| compound | symmetry | theory | ordinary refractive index at 589 nm | index of refraction along c at a wavelength of 589 nm |
|---|---|---|---|---|
| InCu₂BSe₄ | I4̄ | r2SCAN shifted to the HSE06 gap | 3.24 | 3.29 |
| GaZn₂LiSe₄ | I4̄2m | r2SCAN shifted to the HSE06 gap | 2.54 | 2.56 |